Computed values

MgThIBr5 (Cm, monoclinic)
functional: r2SCAN+D3(BJ)
volume: 36.3 A^3/atom